Crystal  Space group  System  Functional  Remark  Net magnetic moment [μB/atom]
Co2AgRu4  Imm2  -  r²SCAN-L  -  0.38
CoNi4Ru2Al4  P3m1  shear strain of +0.75% between the [11-20] and [1-100] directions  PBEsol  -  0.11
Ce3GeN  Pm-3m  -  r2SCAN  -  0.56
L12 VPd3  -  -  TPSS  -  0.32
FeCu2Au  R-3m  on the lattice of FePd2Au  PBEsol+SOC  -  0.73
SmAlH6  R-3m  -  WC  -  0.62
La3CoAlS7  P6_3  ferromagnetic  B1WC  -  0.25
U2Cu4P5  I4/mmm  -  PBEsol+D3(BJ)  -  0.21
LuMn6Se8  Fm-3m  -  BLYP  not the ground state  1.63
NaPuCO5  P6_3/mmc  biaxial ε_∥ = +3.6%, (11-20) plane  MVS  -  0.37
V4Fe5Ge  P4/mmm  -  r2SCAN  doubtful  0.49
C10H22MnN4O16P4  P-1  at a pressure of 2.5 GPa  SOGGA  -  0.09
Ce2Pt4ZnAl3  P-4m2  using the Ce2Pt4ZnSn3 cell parameters  r2SCAN  -  0.25
HfCoCu4  F-43m  -  HSE06  -  0.27
Mn2Pd12BiSb  I4/mmm  spins ferromagnetic  revTPSS  -  0.60
La2Mn2O5  Pbam  -  PBEsol  -  0.80
ZrMoSe2Te2  P2/m  -  LDA  -  0.00
Ni3Zn  I4/mmm  -  vdW-DF  -  0.18
AmOCl  -  atomically thin sheet  rev-vdW-DF2+U+SOC  -  1.89
rutile VO2  P4_2/mnm  -  LDA  -  0.32
NiOF3  C2/m  -  LDA+U  -  0.40
RuNi2Pt2Pd  P4/mmm  biaxial ε_∥ = -1%, (001) plane  WC  -  0.22
MnGa4  Im-3m  biaxial ε_∥ = -1%, (110) plane  PBEsol+SOC  not the ground state  0.10
Mn4NiC2As  P-6m2  biaxial ε_∥ = -0.8%, (11-20) plane  mBEEF  -  1.22
InCdCrBr6  P312  -  LDA  -  0.33
Ir7Co  I4/mmm  -  HSE06  -  0.00
Ir2CoZn  C2/m  spin spiral with a rotation angle of 120°  LDA  -  0.00
NaCuMnTeSe  P3m1  -  PBEsol  -  0.99
CoNi8CuSn2  P3m1  -  HSE06  doubtful: the cell isn't fully relaxed  0.56
HfFe2O  Cmmm  uud state  LDA  -  0.41
PuSn2  Cmmm  -  HISS  -  0.00
U2N2Te  I4/mmm  +1.8% shear strain between [100] and [001]  PBEsol+SOC  -  0.67